DFT results

1. aqueous half-reaction [VOF4(OH)]²⁻ + H⁺ + e⁻ ⇌ [VOF4(H2O)]²⁻: r²SCAN-D4/SMD//B3LYP-D4 with 12 explicit outer waters (remark: the method's mean absolute error on like measurements is 0.30 V) standard reduction potential vs SHE 0.85 V